Calculated properties

When orthorhombic MoWSe₆ [Amm2, orthorhombic] is calculated with HSE06 (remark: doubtful: it includes the strain energy of another functional's geometry), the excess enthalpy over a mechanical mixture of Cmcm MoSe₃ and Cmcm WSe₃ is 1.738 meV atom⁻¹.
When tetragonal Cs₂CuMnCl₆ [I4/mmm, tetragonal] is calculated with SevenNet-0 (machine-learned potential), the elastic constant C44 is 9.38 GPa, the ν_VRH is 0.263, the polycrystalline longitudinal elastic wave velocity v_l is 2.816 km/s, the v_t (polycrystal) is 1.596 km/s and the Debye temperature from elastic constants is 172.8 K.